formula; space group; system; theory; remark; E_surf [J/m2]
NiSbAs; Pmn21; (100) surface, 9.3 Å film; WC; doubtful: it includes the strain energy of another functional's geometry; 1.09
MgLaNO; Pca21; (100) face, 5.7 Å slab; r2SCAN+D3(BJ)-ATM; -; 0.90
Ta2MoSi2; P4/mbm; (100) face, 6.5 Å slab; N12; doubtful: it includes the strain energy of another functional's geometry; 2.86
ZrAg4; I4/m; (110) surface, 13.9 Å film; MACE-MPA-0 (machine-learned potential); -; 0.96
ScHfP2; R-3m; (10-10) face, 4.2 Å slab; MS0; doubtful: it includes the strain energy of another functional's geometry; 1.39
TiTa2W2Mo4; C2/m; (001) face, 13.4 Å slab; r2SCAN+SOC; doubtful: it includes the strain energy of another functional's geometry; 2.90
LaPTe; Pnma; (010) face, 4.0 Å slab; PBEsol; -; 0.68
ZrNi2Si; P63/mmc; (10-10) face, 6.8 Å slab; r2SCAN; -; 2.74
SrCaAu2Zn2; P-3m1; (11-20) surface, 4.5 Å film; PBEsol; -; 0.85
La2CrO6; C2/c; (001) surface, 12.0 Å film; r2SCAN; -; 0.73
Ag4Cu3; C2/m; (001) face, 22.6 Å slab; SevenNet-0 (machine-learned potential); -; 0.77
CsVSe2; C2/c; (001) face, 8.0 Å slab; PBEsol; -; 0.58